Simulation summary

Compound  Space group  System  Theory  Remark  Formation energy (charge -1, Fermi level at VBM) [eV]  Midgap formation energy [eV]
zinc-blende AlP  F-43m  Na on Al's site, in the growth that favours it most, with chemical potentials relative to the elements of -0.71 eV for Na and -1.18 eV for Al  r2SCAN with HSE06 band edges + a polaron self-interaction correction  not checked against measurements  4.07  2.93